First-principles data

thermal Rh ALD (Rh(C2H4)2(acac) + CH3OH) on Rh(111), doses: 10 Pa for 2 s then 100 Pa for 10 s, with 5 s purges, acac: acetylacetonate / a mean-field microkinetic model on optB88-vdW//rev-vdW-DF2 (worse than guessing on published processes) (remark: this model missed its lab check; the model has no sink for the precursor's carbon, so any that stays limits growth; saturation is unsure, as dense layers rebuild the surface; no growth of Rh, with solid C favoured; that may be false, as this functional puts deposition too far uphill; not yet steady) / net Rh atom uptake per ALD cycle at 100 °C: 0.0057 atoms/nm²